Computed values

When monoclinic C14H14Br2NbO4 (No. 15) is calculated with r2SCAN+rVV10, the conduction-band density-of-states effective mass is 9.0 m0, the electron effective density of states (Nc) at 300 K is 6.8e+20 cm⁻³, the energy separation to the next conduction band of the same spin is 1.06 eV, the effective hole mass for density of states calculations is 15 m0, the Nv at 300 K is 1.5e+21 cm⁻³ and the spacing between the uppermost valence band and the next one of like spin is 1.27 eV. When FeHfF6 (P-1) is calculated with r2SCAN+U shifted to the HSE06 gap, the optical absorption edge at 1 μm⁻¹ (direct transitions only) is 5.22 eV, the calculated optical absorption onset relative to Eg is 1.00 eV, the optical absorption edge at 10 μm⁻¹ (direct transitions only) is 5.37 eV, the optical absorption coefficient for vertical transitions at a wavelength of 589 nm is 0.00 per μm and the ideal solar cell efficiency for a 0.5 μm thick absorber with direct absorption only is 0.0 %. When monoclinic Y4CoSe2S (No. 10) is calculated with DFT-r2SCAN, the DOS(EF) is 0.23 per eV per atom. We ran r2SCAN+rVV10 on KLiInI3 (P21/m) and found that its principal EFG component Vzz at the K site is 0.72 ×10²¹ V/m², its (Vxx − Vyy)/Vzz at the K site is 0.35, its magnitude of the K quadrupole coupling constant is 1.04 MHz, its highest K NQR frequency is 0.532 MHz, its principal EFG component Vzz at the Li site is -0.034 ×10²¹ V/m² and its (Vxx − Vyy)/Vzz at the Li site is 0.82. When monoclinic Sr2Ir2Ge2B (No. 12) is calculated with DFT-r2SCAN, the ⟨V_Bader⟩(Sr) is 18.9 Å^3, the ⟨V_Bader⟩(Ir) is 25.9 Å^3, the ⟨V_Bader⟩(Ge) is 23.1 Å^3 and the ⟨V_Bader⟩(B) is 11.0 Å^3. When ZrRhPd (Cmmm) is calculated with DFT-r2SCAN, the imaginary dielectric function ε2 (interband only) at 3 eV is 24 and the imaginary dielectric function ε2 (interband only) at 5 eV is 11. We ran DFT-r2SCAN on monoclinic In4Sn (No. 12) (remark: elastically unstable) and found that its second-order elastic constant C11 is 54.8 GPa, its second-order elastic constant C12 is 39.6 GPa, its second-order elastic constant C13 is 30.8 GPa, its second-order elastic constant C22 is 49.8 GPa, its second-order elastic constant C23 is 41.5 GPa and its second-order elastic constant C33 is 52.8 GPa. We ran DFT-HSE06 on maricite NaNiPO4 (Pnma) and found that its calculated Eg is 5.03 eV. We ran DFT-r2SCAN on MnFeCo2P2 (Pmc21) and found that its average Mn Bader charge is 0.88 e, its average Fe Bader charge is 0.14 e, its average Co Bader charge is 0.19 e and its average P Bader charge is -0.70 e. When chalcopyrite In0.5Ga0.5P is calculated with DFT-r2SCAN, the bulk modulus is 77 GPa. We ran DFT-r2SCAN on YRh4In6 (I-42m) and found that its width of the photon-energy range with hyperbolic dispersion is 0.00 eV and its average interband dielectric loss factor ε″ over the 800–2500 nm band is 45. When Ba2Pd4Zn3Sn (P-4m2) is calculated with DFT-r2SCAN, the number of 5p electrons per barium atom in filled states is 6.0, the barycentre of the filled part of the Ba 5p band referenced to the Fermi energy is -13.47 eV, the number of 4d electrons per palladium atom in filled states is 9.6, the barycentre of the filled part of the Pd 4d band referenced to the Fermi energy is -2.95 eV, the number of 3d electrons per zinc atom in filled states is 10 and the barycentre of the filled part of the Zn 3d band referenced to the Fermi energy is -7.23 eV.